Computed values

| Crystal | Case | Method | Nearest-neighbour distance from the molecule's Hf to surface W [Å] | Nearest-neighbour distance from the molecule's O to surface W [Å] | Maximum relative elongation of the molecule's Hf–O bonds on adsorption [%] | Total Bader charge of the adsorbed molecule [e] |
|---|---|---|---|---|---|---|
| bare W(110) | tetraisopropoxohafnium adsorbed, 1.48 nm² cell | r2SCAN+rVV10 | 2.79 | 2.07 | 13 | -0.53 |